DFT results

At the HSE06 band edges on the r2SCAN+rVV10 line-up level, an orthorhombic (Pca2_1) Hf₀.₅Zr₀.₅O₂(001) ferroelectric capacitor with W(110) electrodes at zero bias (8 cation planes thick, ordered alloy, bcc W strained to the oxide's in-plane lattice, abrupt single-domain model, P relative to fluorite (cubic), top W electrode with its interface plane replaced by Ti, P toward the top interface) (remark: this method missed its lab check; a band edge is near the Fermi level in r2SCAN+rVV10, so carriers may spill into the film; electrons in the film probably pin an interface's barrier) shows a Φ_n (P pointing away from the interface) of 1.78 eV, an electron SBH at the interface on the head side of the polarization vector of 0.69 eV, a hole Schottky barrier height with polarization pointing away from the interface of 3.96 eV and a hole Schottky barrier height with polarization pointing toward the interface of 5.05 eV. At the r2SCAN level, a Pt_W center in monoclinic WO₃ (P2₁/c) (remark: the spin is unsure) shows a number of singly occupied orbitals in the +4 charge state of 4, a number of singly occupied orbitals in the +1 charge state of 3, a number of singly occupied orbitals in the 0 charge state of 2, a number of singly occupied orbitals in the -1 charge state of 1 and a number of singly occupied orbitals in the -2 charge state of 0.0. At the harmonic transition-state theory on r2SCAN+rVV10//rev-vdW-DF2 level, the reaction Ir(C2H4)2(acac)* → Ir(C2H4)2* + acac* on Ir(100) (acac: acetylacetonate) (remark: the same calculation in rev-vdW-DF2 missed its lab check on barriers; it probably has a faster way to split; DFT didn't follow the whole path) shows a lg(k_fwd/s⁻¹) at 200 °C of 10.7, a lg(k_fwd/s⁻¹) at 300 °C of 11.2, a lg(k_fwd/s⁻¹) at 400 °C of 11.5 and a log10 γ at 300 °C, γ = reaction probability per gas-surface collision of 0.0. At the PBEsol ΔSCF on r2SCAN+rVV10 geometries level, a surface O atom (bonded to 2 Hf, and to C of the adsorbate; level with the adsorbate-free surface's top heavy atom) beside intact adsorbed acetone on bare monoclinic HfO2(-111) (coverage 0.76 per nm²) (remark: its lab check passed, but had no case like this; a bond of the surface opens) shows an O 1s BE (vs. E_vac of the adsorbate-free surface, one-point calibration to experiment) of 536.66 eV and a XPS chemical shift of O 1s from the substrate component of 1.01 eV.